First-principles data

clean Rh(111), surface Rh atom (bonded to 9 Rh, and to Al of the adsorbate; level with the adsorbate-free surface's top heavy atom; one of 2 alike) beside reacted AlMe2(OiPr) (split into C4H10AlO (on Rh) and CH3 (on Rh)), surface coverage 1.01 nm⁻²
functional: r2SCAN on r2SCAN+rVV10 geometries
remark: other products may be lower
Bader charge of Rh (ground state): -0.47 e
Bader charge of Rh (with the core hole, counting its charge): -0.51 e